cubic RbCs₂PF₆ in Fm-3m, no. 225, lattice parameters set to Cs₂RbAsF₆ values | SCAN | calculated bandgap: 4.23 eV
monoclinic ordered Ta₀.₅Nb₀.₅W in P2/m, no. 10 | r2SCAN+SOC | calculated bandgap: 0.00 eV
BaMg2O3 in Immm | QSGW | calculated bandgap: 6.40 eV
diamond (C), applied [110]–[001] shear of +4.5% | DFT-r2SCAN | calculated bandgap: 4.17 eV [measured: unstrained C (diamond, Fd-3m): band gap = 5.4 eV (0 K)]